DFT results

compound & symmetry & case & functional & remark & result \\
\hline
Cu4(NH3)(CN2)2 & P63mc & - & r2SCAN & - & r.m.s. amplitude of thermal vibration of Cu along the c-axis at T = 298 K 0.123 Å; √⟨u_⊥c²⟩ of Cu at 298 K 0.139 Å; r.m.s. amplitude of thermal vibration of C along the c-axis at T = 298 K 0.097 Å; √⟨u_⊥c²⟩ of C at 298 K 0.122 Å; r.m.s. amplitude of thermal vibration of N along the c-axis at T = 298 K 0.101 Å; √⟨u_⊥c²⟩ of N at 298 K 0.145 Å \\
Ti6CN2 & P42/mnm & - & r2SCAN & - & plasma frequency along the a axis 3.1 eV; Drude plasma energy ħω_p in the c direction 4.0 eV \\
CuHg2AlS4 & I-4 & electrons in the conduction band & r2SCAN + SOC & The undoped crystal's own electrons and holes change the coefficient by 10 μV/K or more up to 10¹⁸ per cm³ at 600 K and up to 10¹⁹ at 900 K, and the second set's often at heavier doping and lower temperature too. Those values hang on the gap, and on giving electrons and holes the same relaxation time. r2SCAN usually makes a gap too narrow. HSE06 gives these bands a gap of 1.33 eV & 300 K Seebeck coefficient when doped to 1e+18 carriers per cubic centimeter -223 μV/K; 300 K Seebeck coefficient when doped to 1e+19 carriers per cubic centimeter -80 μV/K; 300 K Seebeck coefficient when doped to 1e+20 carriers per cubic centimeter -26 μV/K \\
SrMgIn3 & I-4m2 & - & r2SCAN & - & temperature coefficient of resistivity at 300 K 0.34 % per K; electrical resistivity at 77 K 4.0 μΩ·cm; resistivity of a 8 nm nanowire along the most favorable of the three axes at 300 K 37 μΩ·cm; 300 K current-weighted mean free path of conduction electrons 14 nm; Drude scattering time τ at 300 K 14 fs; electronic thermal conductivity from the Wiedemann–Franz law at 300 K 39 W/m-K \\